DFT results

| Crystal | Space group | Case | Theory | Remark | Result |
|---|---|---|---|---|---|
| Rh2PtS4 | #141 | - | SCAN | - | density of states N(E) averaged over approximately EF ± 0.4 eV 0.506 states/eV per atom |
| GaPSSe3 | P1 | Cl substituting for S, 1 in 6 | DFT-PBEsol | - | substitution energy 0.2 eV |
| AlInPd2 | #123 | - | MVS | doubtful | average Fermi velocity 8.599 10⁵ m/s |
| In3P2As | #31 | (100) facet, 6.3 Å thin film | DFT (LDA) | - | ionization potential (IP) 5.3 eV |
| VNb2TaN4 | #187 | neutral antisite Ta on the vanadium sublattice, 32-site supercell | DFT (r2SCAN) | - | density of states N(E) averaged over approximately EF ± 0.4 eV 0.125 states/eV per atom |
| perovskite ZrLaNO2 | - | neutral O-site vacancy, 40-atom cell, chemical potentials of the pure elements | BEEF-vdW | doubtful: it includes the strain energy of another functional's geometry | formation enthalpy 6.4 eV |
| Zn4AuZr | #191 | neutral Zr-site vacancy, 36-atom cell, chemical potentials of the pure elements | r²SCAN+SOC | doubtful: it includes the strain energy of another functional's geometry | formation enthalpy 2.2 eV |
| LaNi6Cu6 | C2/m | Co substituting for Ni (12-fold site), 1 in 12 | DFT (r2SCAN) | doubtful | total magnetic moment per cell 2.734 Bohr magnetons |